DFT results

Co [P63/mmc], randomly placed P atoms on Co sites, 3.1 per 100 host sites, ferromagnetic initial configuration
functional: LDA on PBEsol geometries
average magnitude of the atomic magnetic moments: 1.40 μ_B
largest local magnetic moment magnitude: 1.53 μ_B